{"formula": "YGeBr", "sg": "P4/nmm", "xc": "DFT (r2SCAN)", "volume [Å³/atom]": 24.6}
{"formula": "Fe3AsP2", "sg": "P21/c", "xc": "DFT (r2SCAN)", "mass per unit volume [g/cm³]": 6.94, "formation energy with respect to competing phases [meV/atom]": 23, "energy of cohesion [eV per atom]": 4.26, "D(EF) [per eV per atom]": 0.13}
{"formula": "LiAlGeO4", "sg": "Imma", "xc": "DFT (r2SCAN)", "ΔHf [eV per atom]": -2.41}
{"formula": "arsenic-doped ZnTe with a dopant concentration of 10^19.43 cm⁻³, annealed at 700 °C after growth at 1000 °C, an anion share of 0.3 and a hydrogen partial pressure of 10^0 bar", "xc": "HSE (33% exact exchange) defect energies in mass action", "log10 of the hole concentration in cm⁻³": 19.42, "log₁₀ of the concentration of compensating charges in cm⁻³": 17.39}
{"formula": "GaHf11N12", "sg": "P-62m", "xc": "DFT (r2SCAN)", "mass per unit volume [g/cm³]": 12.70, "formation energy with respect to competing phases [meV/atom]": 54, "energy of cohesion [eV per atom]": 7.21, "D(EF) [per eV per atom]": 0.13}
{"formula": "BaPtZn", "sg": "P4/nmm", "xc": "r2SCAN+rVV10", "net magnetization [μ_B/atom]": 0.00}
{"formula": "AgCs2SbF6", "sg": "R3m", "xc": "hybrid DFT (HSE06)", "theoretical direct gap Eg^dir [eV]": 4.59}
{"formula": "LiAuI4O12", "sg": "P-1", "xc": "r2SCAN+rVV10", "self-trapped hole (STH) binding energy [eV]": 0.67, "ε_STH − ε_VBM [eV]": 2.03}